Computed values

TaNb$_3$Ru$_4$ (P4/mmm) by PBEsol -> DOS near E$_F$ (about ±0.2 eV) 0.914 states/eV per atom, VRH shear modulus G 79.41 GPa, Hill-averaged Young's modulus 215.4 GPa, elastic stiffness c11 404.8 GPa, elastic stiffness c12 156.0 GPa, elastic stiffness c13 196.8 GPa
AsSeCl (C2/m), neutral Cl-on-Se antisite, 36-atom cell, from the pure elements by r²SCAN+D3(BJ) (remark: doubtful: it includes the strain energy of another functional's geometry) -> ΔE$_f$ 0.17 eV
Cd4STe3 (Pmm2), Br substituting for S, 1 in 4 by AM05 (remark: doubtful: it includes the strain energy of another functional's geometry) -> energy of substitution 0.48 eV
Y$_2$Al$_3$Si$_2$(100) surface (C2/m), 19.8 Å thick by LDA -> DOS near E$_F$ (about ±0.2 eV) 0.435 states/eV per atom
GeC (P-6m2), (11-20) surface, 4.8 Å film by r²SCAN -> surface energy γ 1.93 J m-2
MgZrN$_2$ (R$\bar{3}$m) by r²SCAN -> VRH shear modulus G 134.4 GPa, Hill-averaged Young's modulus 326.7 GPa, elastic stiffness c11 449.3 GPa, elastic stiffness c12 101.9 GPa, elastic stiffness c13 67.46 GPa, elastic stiffness c33 364.0 GPa
RbMnI$_3$ (P6$_3$/mmc), Al on the Mn site, 1 of 6 replaced by r²SCAN -> M$_{tot}$ per cell 4.002 μB, largest local magnetic moment (spin contribution) 4.461 μB
Pd4Au5 (Immm) by PBEsol -> θ$_D$ from the mean sound velocity 225.8 K
V$_2$Se$_3$SN$_6$Cl$_4$ (P1) by r²SCAN (remark: doubtful: it includes the strain energy of another functional's geometry) -> alloy formation enthalpy from the P$\bar{1}$ parent compounds VS$_2$N$_3$Cl$_2$ and VSe$_2$N$_3$Cl$_2$ -7.681 meV per atom
Sc$_2$FePt(110) surface (P4/mmm), 6.7 Å thick by PBEsol -> vacuum work function 3.96 eV
HfS2Cl2 (C2/m) by MACE-MPA-0 (machine-learned potential) (remark: doubtful: it includes the strain energy of another functional's geometry) -> ΔH$_f$ -1.44 eV per atom
AlGa$_7$P$_4$As$_4$ (P$\bar{1}$) by PBEsol -> mean nearest-neighbour (NN) distance of gallium for a coordination number of 6 2.610 Å
Mg$_2$SnSiAs$_4$(100) surface (I$\bar{4}$), 9.0 Å thick by PBEsol -> theoretical minimum direct energy gap 0.951 eV
Mg2Cr2Fe4B7C (Fmmm), close pair by PBEsol -> shortest C–C distance 2.035 Å
Nb3In (Pm-3n), Ga substituting for In, 1 in 8 by MACE-MPA-0 (machine-learned potential) -> energy of substitution -0.82 eV
LaZnHfAs$_3$ (P2$_1$/m) by HSE06 -> DOS near E$_F$ (about ±0.4 eV) 0.088 states/eV per atom